HSE06 hybrid DFT predicts that triclinic Li₁₁CuMo₆O₂₄ (lithium copper molybdenum oxide) [P1, No. 1] (carriers: holes) has an assured DOS mass m_d* for holes from HSE06 of 15.69 m0, a HSE06 hole complexity factor of 0.0, an assured N_v*K* for holes (HSE06) of 0.0 and a min[E_VB1(k) − E_VB2(k)] for the top two valence bands near the VBM (HSE06) of 0.10 eV.